Relaxed structures from a DFT study of the etch step CH3Cl(g) → CH3 (on 1 Au) + Cl (on 3 Au) (CH3Cl breaking its C-Cl bond) on bare Au(111)

They can include metastable forms and reference structures, such as a clean host or a free molecule. Learned potentials proposed many of the starting structures, and made any amorphous part.

A slab (Au64CClH3), relaxed in r2SCAN+rVV10 with the first 32 atoms held:
69
Lattice="11.5975 0 0 -5.7987 10.0437 0 0 0 25" pbc="T T F"
Au 0 1.674 6
Au 2.899 1.674 6
Au 5.799 1.674 6
Au 8.698 1.674 6
Au -1.45 4.185 6
Au 1.45 4.185 6
Au 4.349 4.185 6
Au 7.248 4.185 6
Au -2.899 6.696 6
Au 0 6.696 6
Au 2.899 6.696 6
Au 5.799 6.696 6
Au -4.349 9.207 6
Au -1.45 9.207 6
Au 1.45 9.207 6
Au 4.349 9.207 6
Au 1.45 0.837 8.367
Au 4.349 0.837 8.367
Au 7.248 0.837 8.367
Au 10.148 0.837 8.367
Au 0 3.348 8.367
Au 2.899 3.348 8.367
Au 5.799 3.348 8.367
Au 8.698 3.348 8.367
Au -1.45 5.859 8.367
Au 1.45 5.859 8.367
Au 4.349 5.859 8.367
Au 7.248 5.859 8.367
Au -2.899 8.37 8.367
Au 0 8.37 8.367
Au 2.899 8.37 8.367
Au 5.799 8.37 8.367
Au 2.888 0.004 10.713
Au 5.791 0.005 10.713
Au 8.694 0.003 10.712
Au 11.591 0.004 10.721
Au 1.443 2.509 10.713
Au 4.342 2.512 10.719
Au 7.24 2.513 10.719
Au 10.139 2.51 10.714
Au -0.007 5.022 10.723
Au 2.895 5.024 10.716
Au 5.792 5.025 10.719
Au 8.688 5.025 10.716
Au -1.457 7.534 10.724
Au 1.441 7.534 10.723
Au 4.347 7.539 10.714
Au 7.24 7.538 10.715
Au -0.009 1.679 13.117
Au 2.89 1.675 13.115
Au 5.788 1.678 13.116
Au 8.689 1.675 13.114
Au -1.468 4.175 13.098
Au 1.45 4.175 13.097
Au 4.344 4.187 13.113
Au 7.237 4.185 13.113
Au -2.92 6.697 13.106
Au -0.01 6.696 13.097
Au 2.904 6.698 13.099
Au 5.792 6.7 13.114
Au -4.36 9.21 13.116
Au -1.467 9.22 13.098
Au 1.445 9.222 13.095
Au 4.341 9.211 13.113
Cl 0.049 6.521 16.029
H -1.007 8.634 16.005
H 0.774 8.771 15.979
C -0.076 8.262 16.428
H -0.067 8.355 17.509
